Simulation summary

r²SCAN predicts that N on O's site in wurtzite ZnO in P63mc (net spin 2 μB at charge +1 and 1 μB at charge 0) (remark: one charge is never the lowest (negative U); one charge would lose its carrier to a band; from an extrapolated curve; such values missed their lab check) has an E_rel (q = +1, from the q = 0 geometry) of 0.26 eV and a dimensionless Huang–Rhys coupling constant S for the defect relaxing in charge state +1 from its charge 0 geometry of 6.2. r²SCAN predicts that a suspended (100)-oriented film, 0.77 nm in thickness, of orthorhombic nickel monosilicide (NiSi) in Pnma, no. 62 (12 atomic planes, both sides ending in Si 0.87 Å above the adjacent Ni plane as cut, ordered O overlayer adsorbed on the upper side at 5.4 atoms nm⁻², current in the [010] direction at 300 K) (remark: not checked against measurements) has a ballistic conductance per unit width of 6.55 G₀/nm, a specific ballistic conductance G_b/A of 0.661 ×10¹⁵ S/m², a ballistic conductance per unit area normalised by its bulk value of 1.17, a ratio of electrical conductivity to that of the bulk for a common constant relaxation time of 0.813 and a ballistic conductance normalised by that of the bare film for the same transport direction of 1.01. r2SCAN+rVV10 predicts that an inhibitor layer of C6H6 (bound by C6H6 → C6H6*) on bare Ru(0001) (1.57 nm² cell, 0.6 molecules per nm²) has a work function φ of 4.46 eV. LAK on r2SCAN geometries gives an O atom (bonded to 1 In and 3 Zn; 2.68 Å from the defect) at interstitial H (charge -1; as H on metal; nearest metals Ga at 1.6 Å, Zn at 1.9 Å, Zn at 2.6 Å, Ga at 2.7 Å and Ga at 3.1 Å) in amorphous mixed oxide of indium, gallium and zinc in the atomic proportions 1:3:6 (remark: such values missed their lab check; a learned potential made the glass; usually not the lowest form at this charge) a ¹⁷O quadrupolar coupling constant C_Q of 2.14 MHz.